Within r2SCAN+D3(BJ), rhombohedral AlSe (R3̄m) is found to have a lowest optical phonon at the zone centre (negative if imaginary) of 66.40 cm⁻¹. Within r2SCAN, monoclinic KHS (P2₁/m) is found to have a lowest optical phonon at the zone centre (negative if imaginary) of 55.63 cm⁻¹, a mean electronic relative permittivity of 2.708 and a long-wavelength refractive index (mean over directions) of 1.646.